With AFQMC on cohesion (against r2SCAN), we obtain for NaLiHgO2 (space group Cccm, No. 66) an AFQMC correction to E_coh of -0.01 eV atom⁻¹.
With AFQMC on cohesion (against r2SCAN), we obtain for ZnSnN2 (space group Pmc2_1, No. 26) an AFQMC correction to E_coh of 0.08 eV atom⁻¹.
With AFQMC on cohesion (against r2SCAN), we obtain for kesterite-type Cu2ZnSiS4 an AFQMC correction to E_coh of 0.02 eV atom⁻¹.
With AFQMC on cohesion (against r2SCAN+rVV10), we obtain for Na2AuAs (space group Cmcm, No. 63) an AFQMC correction to E_coh of -0.14 eV atom⁻¹.
Calculations on magnesite (MgCO3) with AFQMC on cohesion (against r2SCAN) yield an AFQMC correction to E_coh of -0.07 eV atom⁻¹.
With AFQMC on cohesion (against r2SCAN+rVV10), we obtain for Ga2TeSe2 (space group I41md) an AFQMC correction to E_coh of -0.08 eV atom⁻¹.
With AFQMC on cohesion (against r2SCAN), we obtain for MgBe2P2 (space group P-3m1, No. 164) an AFQMC correction to E_coh of -0.05 eV atom⁻¹.
With AFQMC on cohesion (against r2SCAN), we obtain for CaSc2O4 (space group Fd-3m, No. 227) an AFQMC correction to E_coh of -0.09 eV atom⁻¹.
Calculations on hexagonal Be3N2 with AFQMC on cohesion (against r2SCAN) yield an AFQMC correction to E_coh of -0.13 eV atom⁻¹.
With AFQMC on cohesion (against r2SCAN), we obtain for BaPoO3 (space group R3c) an AFQMC correction to E_coh of -0.03 eV atom⁻¹.
With AFQMC on cohesion (against r2SCAN+rVV10), we obtain for beta-TeO3 an AFQMC correction to E_coh of -0.23 eV atom⁻¹.
With AFQMC on cohesion (against r2SCAN+rVV10), we obtain for LiCuS (space group F-43m, No. 216) an AFQMC correction to E_coh of -0.11 eV atom⁻¹.